With r²SCAN+rVV10, we obtain for a free-standing (111) slab of cubic (Fm-3m) HfO2 with 5 cation layers (at -3% biaxial strain, bare, held to its symmetry) (remark: not checked against measurements) an in-plane stress along the cell's 6.91 Å edge (of the equally strained bulk crystal, positive if tensile) of -11.05 GPa, an in-plane stress perpendicular to the cell's 6.91 Å edge (of the equally strained bulk crystal, positive if tensile) of -11.09 GPa and an in-plane shear stress magnitude along the cell's 6.91 Å edge (of the equally strained bulk crystal) of 0.04 GPa.